DFT results

Al at an interstitial site (Al_i) in bixbyite indium sesquioxide (growth conditions chosen to minimise the dopant's formation energy, Al chemical potential -3.66 eV referenced to the element) was studied in r²SCAN with HSE06 band edges (remark: a lower state may be missing; an unsure finite-size correction; not checked against measurements), where its formation energy with Fermi level at valence band top (charge +3) equals -4.94 eV and its formation energy with Fermi level in mid gap equals -1.03 eV.

Within harmonic transition-state theory on optB88-vdW//rev-vdW-DF2, CCHCHCHCC* → CCCHCHCC* + H* on Mo(111) (remark: the same calculation in rev-vdW-DF2 missed its lab check on barriers) is found to have a log10 of the forward rate constant in s⁻¹ (200 °C) of 7.1, a log10 of the forward rate constant in s⁻¹ (300 °C) of 8.2, a log10 of the forward rate constant in s⁻¹ (400 °C) of 9.0 and a log10 of the backward rate constant in s⁻¹ (300 °C, per site at unit coverages) of 2.7.

Within optB88-vdW//rev-vdW-DF2, the surface step RhCl* + H* → Rh* + HCl* on a Rh(211) surface (remark: the same calculation in rev-vdW-DF2 missed its lab check; freeing the products takes more than this barrier; only an estimate, as no saddle converged; a reactant or product has no intact minimum) is found to have an activation barrier from the separately adsorbed reactants of 1.82 eV.

the acid–base equilibrium HS2O3⁻ ⇌ H⁺ + S2O3²⁻ in aqueous medium (ligand, in any protonation state: thiosulfate) was studied in ωB97M-V/SMD//B3LYP-D4 with 12 explicit outer waters (remark: the method's mean absolute error on like measurements is 1.1 log units; a structure keeps a stray imaginary mode), where its pKa at 25 °C equals 1.3 and its standard Gibbs energy of reaction at 25 °C equals 7.7 kJ/mol.

Within r²SCAN-D4//ωB97X-D3(BJ), the gas-phase protolysis Ga(C2H5)3 + HI → Ga(C2H5)2I + C2H6 (remark: the same calculation in ωB97M-V missed its lab check on activation energies) is found to have an activation enthalpy at 298 K (from separated reactants, singlet path) of -13.7 kJ/mol.

cubic copper (Fm-3m) (relaxed [111] tensile loading at a fixed hydrostatic pressure of 8 GPa, with the pressurized crystal as the stress and strain reference) was studied in RPBE, where its true tensile stress (at 1% tensile strain) equals 2.24 GPa, its true tensile stress (at 2.5% tensile strain) equals 5.40 GPa, its true tensile stress (at 5% tensile strain) equals 10.2 GPa, its true tensile stress (at 7.5% tensile strain) equals 14.4 GPa and its true tensile stress (at 10% tensile strain) equals 17.8 GPa.

Within r²SCAN+rVV10 on r²SCAN geometries, cleavage on the (111) plane of ZnS (F-43m) (cut between atomic planes 2.34 Å apart, with Zn outermost on one side and S on the other) (remark: not checked against measurements; may be of another magnetic state; may depend on the slab's thickness) is found to have a relaxed work of separation (both faces together, in the 1×1 cell) of 3.43 J/m² and a rigid work of separation (both faces together, unrelaxed) of 3.54 J/m².

Within r2SCAN meta-GGA, Fe on C's site in C (Fd-3m) (net spin 1 μB at charge +1 and 0 μB at charge 0) (remark: one charge would lose its carrier to a band; such values missed their lab check) is found to have an emission width at 0 K (electron capture at charge +1) of 0.21 eV.

H2 adsorbed on a full inhibitor layer of acetic acid (bound by AcOH + OH* → C2H3O2* + H2O; 4.1 per nm²) on amorphous TiO2 with 4.1×10¹⁴ OH/cm² (in-plane cell area 1.46 nm²) was studied in r²SCAN+rVV10 (remark: this method missed its lab check on layers' densities and losses; one patch of a glass that a learned potential made), where its molecular adsorption energy (negative if bound) equals -0.08 eV.

Within ωB97X-D3(BJ), gaseous GeF(NH2)2 (name: diamidofluorogermanium) is found to have a Hirshfeld charge on the Ge atom of 0.43 e, a Hirshfeld charge on the F atom of -0.27 e, a least positive Hirshfeld charge on one amido ligand of -0.10 e, a most positive Hirshfeld charge on one amido ligand of -0.06 e, a Hirshfeld spin population on the Ge atom of 0.64 and a Hirshfeld spin population on the F atom of 0.07.

the electron-impact fragmentation of Mo(CO)(PF3) gas into the positive ion Mo(CO)⁺ and the negative ion PF3⁻ was studied in B2GP-PLYP-D3(BJ)//ωB97X-D3(BJ) (remark: not checked against measurements; a ground state's spin is unsure), where its thermochemical threshold energy at 0 K equals 8.51 eV.

Within r²SCAN+rVV10, a shorted capacitor of tetragonal (P4mm) KNbO3 (001) between SrO-ended SrIrO3(001) electrodes (17 cation planes thick, ending in NbO2, cubic perovskite SrIrO3 strained to fit the film, abrupt single-domain model, at the interface that the polarization points toward) (remark: not checked against measurements) is found to have an areal density of contacts from the film's Nb to the electrode's Sr of 25.4 per nm², a shortest length of contacts from the film's Nb to the electrode's Sr of 3.52 Å, a mean length of contacts from the film's Nb to the electrode's Sr of 3.52 Å, an areal density of contacts from the film's K to the electrode's Sr of 6.3 per nm², a shortest length of contacts from the film's K to the electrode's Sr of 4.15 Å and a mean length of contacts from the film's K to the electrode's Sr of 4.15 Å.

A Ga atom (bonded to 5 O; to 4 O without the defect; 2.53 Å from the defect) at an O vacancy holding one H (charge -1; as H on metal; the missing O was bonded to 3 In; nearest metals In at 2.1 Å, In at 2.1 Å, In at 2.2 Å, Ga at 3.3 Å and In at 3.3 Å) in amorphous In-Ga-Zn-O (In:Ga:Zn = 2:1:2) was studied in r2SCAN meta-GGA (remark: such values missed their lab check; a learned potential made the glass; metals trap two of the electrons, and in HSE06 such forms are almost never as stable as charge +1), where its quadrupole coupling C_Q of ⁷¹Ga equals 15.7 MHz and its field-gradient asymmetry η equals 0.54.

Within harmonic transition-state theory on RPBE//rev-vdW-DF2, SiI3N(CH3)2* → SiI2N(CH3)2* + I* on the Si-terminated Mo3Si(110) surface (remark: an adsorbate has partly split; DFT didn't follow the whole path; the reactant is unbound in this method, so this means little) is found to have a log10 of the forward rate constant in s⁻¹ (200 °C) of 13.0, a log10 of the forward rate constant in s⁻¹ (300 °C) of 13.1 and a log10 of the forward rate constant in s⁻¹ (400 °C) of 13.1.

An O atom (bonded to 1 In and 2 Ga at 1.85 to 2.14 Å) in amorphous InGaZnO4 of low density (5.24 g/cm³) (defect-free, quenched sample 7) was studied in LAK on r²SCAN geometries (remark: such values missed their lab check; a learned potential made the glass), where its quadrupole coupling C_Q of ¹⁷O equals 5.32 MHz.

Within ωB97X-D3(BJ), gaseous P(CF3)2⁻ (singlet, anion of: bis(trifluoromethyl)phosphorus) is found to have a Hirshfeld charge on the P atom of -0.37 e and a Hirshfeld charge on each trifluoromethyl ligand of -0.32 e.

Within PBEsol on rescaled r²SCAN geometries, N at an interstitial site (N_i) in hexagonal hafnium metal (P63/mmc) (ground-state site, N–Hf coordination number 6, nitrogen uptake from NH3 with H2 evolution) (remark: the same calculation in r2SCAN missed its lab check on heats of solution) is found to have a solution energy (without zero-point energy) of -2.90 eV and a solution energy (with zero-point energy from r2SCAN) of -3.32 eV.

Within r²SCAN+rVV10, a free-standing (-111) film of 6 cation layers cut from monoclinic (P21/c) ZrO2 (bare, doped with 1 Ge for Zr per 44 Å² cell, dopants in the middle layers) (remark: not checked against measurements) is found to have a mean effective coordination number of Ge of 5.6, a mean bond length of Ge of 1.922 Å, a mean Bader charge of Ge of 2.50 e and a mean change in the bond vectors far from the dopants of 0.06 Å.

[ZrCl2(OH)2(H2O)2]⁰(aq) (distorted octahedron, spin multiplicity 1) was studied in B3LYP-D4/C-PCM with no outer waters, where its highest harmonic wavenumber equals 3865 cm-1.

Within HSE06 hybrid DFT, a Si dangling bond (backed by two Si and one O) near the interface of HfO2/nitrided SiO2 on Si(001) (0.4 Å into the Si from interface 1, the upper (001) face of Si against SiO2) (remark: one site in one model) is found to have a net spin moment (charge state +1) of 0.00 μB, a length of the Si atom's shortest bond, to O (charge state +1) of 1.614 Å and an intrinsic atomic orbital (IAO) charge of the Si atom (charge state +1) of 0.85 e.

Within scalar-relativistic r²SCAN, a neutral K atom interacting with a neutral Fe atom in vacuum (lowest-energy state found, separate α and β spatial orbitals) is found to have an expectation value of S² (1.1 Å apart) of 0.75, an expectation value of S² (1.2 Å apart) of 0.75, an expectation value of S² (1.3 Å apart) of 0.76, an expectation value of S² (1.4 Å apart) of 0.77, an expectation value of S² (1.5 Å apart) of 0.81 and an expectation value of S² (1.6 Å apart) of 0.92.

the gas-phase dissociative electron attachment e⁻ + SiF3 → SiF2⁻ + F was studied in PBE0-D3(BJ)//ωB97X-D3(BJ) (remark: not checked against measurements), where its thermochemical threshold energy at 0 K equals 4.05 eV.

gas-phase HCl activation by RuCl2(CO)2 through oxidative addition to yield RuHCl3(CO)2 was studied in transition-state theory with Eckart tunneling on PBE0-D3(BJ)//ωB97X-D3(BJ) (remark: the same calculation in ωB97M-V missed its lab check on rates; may be far slower at low pressure), where its log10 of the rate constant in cm³ molecule⁻¹ s⁻¹ (100 °C, high-pressure limit) equals -23.3, its log10 of the rate constant in cm³ molecule⁻¹ s⁻¹ (200 °C, high-pressure limit) equals -21.1, its log10 of the rate constant in cm³ molecule⁻¹ s⁻¹ (300 °C, high-pressure limit) equals -19.7 and its log10 of the rate constant in cm³ molecule⁻¹ s⁻¹ (400 °C, high-pressure limit) equals -18.6.

An In atom (bonded to 5 O at 2.03 to 2.35 Å) in amorphous In-Zn-O with In:Zn = 1:2 (quenched, defect-free, sample ID 2) was studied in r2SCAN meta-GGA (remark: such values missed their lab check, which had only other elements; a learned potential made the glass), where its quadrupole coupling C_Q of ¹¹⁵In equals 259 MHz and its field-gradient asymmetry η equals 0.47.

MoO2Cl2 adsorbed on bare noncrystalline HfO2 (in-plane cell area 1.19 nm²) was studied in r²SCAN+rVV10 (remark: one patch of a glass that a learned potential made), where its molecular adsorption energy (negative if bound) equals -3.08 eV.

Within HSE06 hybrid DFT, a defect pair of an Al atom occupying a Ga lattice site and H at an interstitial site (Al_Ga–H_i) in wurtzite gallium mononitride (P63mc) (most favourable atomic arrangement for each defect charge) (remark: not checked against measurements) is found to have a lowest principal value of the elastic dipole (positive if it expands the crystal) (charge -1, Fermi level at the valence band top) of -0.6 eV, a middle principal value of the elastic dipole (positive if it expands the crystal) (charge -1, Fermi level at the valence band top) of 0.6 eV and a highest principal value of the elastic dipole (positive if it expands the crystal) (charge -1, Fermi level at the valence band top) of 5.9 eV.

the aqueous equilibrium [V(H2O)6]³⁺ ⇌ [V(OH)(H2O)5]²⁺ + H⁺ was studied in r²SCAN-D4/SMD//B3LYP-D4 with no outer waters and a literature proton hydration energy (remark: the same calculation in ωB97M-V/SMD missed its lab check; the method's mean absolute error on like measurements is 4.0 log units), where its pKa at 25 °C equals -7.9.

orthorhombic hafnium monosilicide (011) (Pnma) (outer planes as cut: Si2/Si2/Hf2/Hf2 at depths of 0.0/0.7/1.5/2.2 Å, axes: 6.9 × 3.8 × 5.2 Å) was studied in RPBE//rev-vdW-DF2 (remark: not checked against measurements), where its surface energy (at mid-range chemical potentials) equals 1.83 J/m2.

the gas-phase reaction GaMe2(NEt2) → GaHMe2 + EtN=CHMe was studied in r²SCAN-D4//PBE0-D3(BJ) (remark: not checked against measurements), where its activation enthalpy at 298 K (one step) equals 129.9 kJ/mol.

An O atom (bonded to 3 Ga at 1.86 to 2.18 Å) in amorphous In-Ga-O with In:Ga = 1:5 (quenched, defect-free, sample ID 2) was studied in r2SCAN meta-GGA (remark: such values missed their lab check; a learned potential made the glass), where its quadrupole coupling C_Q of ¹⁷O equals 4.86 MHz and its field-gradient asymmetry η equals 0.72.

L12 TiPt3 was studied in RPBE, where its lattice constant a equals 3.971 Å. Experiment gives TiPt3 (Pm-3m) a = 3.898 Å (L1_2, 298 K).

Within HSE06 hybrid DFT, Rh at an interstitial site (Rh_i) in beta-trisilicon tetranitride (μ_tot(q = +1) = 2 μB, μ_tot(q = 0) = 1 μB) (remark: such values missed their lab check) is found to have a relaxation energy (charge +1, from the geometry of charge 0) of 0.84 eV, a Huang Rhys factor (charge +1, from the geometry of charge 0) of 13, an effective phonon energy (charge +1, along the +1/0 configuration coordinate) of 54 meV, a relaxation energy (charge 0, from the geometry of charge +1) of 0.81 eV, a Huang Rhys factor (charge 0, from the geometry of charge +1) of 13 and an effective phonon energy (charge 0, along the +1/0 configuration coordinate) of 51 meV.